Calculated properties

## reaction Ru(dmbd)(CO)3* → Ru(CO)3* + dmbd* on Ru(0001) precovered with 7.5 O per nm², 1.59 nm² cell, dmbd: 2,3-dimethylbutadiene
RPBE//rev-vdW-DF2 results
remark: a lower path may have been missed; only an estimate, as no saddle converged
saddle-point energy with respect to the gaseous reactant: 1.27 eV